First-principles data

With DFT (r2SCAN), we obtain for trigonal Y-Pd-Ag compound Y3PdAg2 [P-3m1] a room-temperature resistivity of 21.1 μΩ·cm.

With DFT (r2SCAN), we obtain for tetragonal iridium aluminum oxide IrAlO4 [I41md] (remark: doubtful) a room-temperature resistivity of 32.9 μΩ·cm.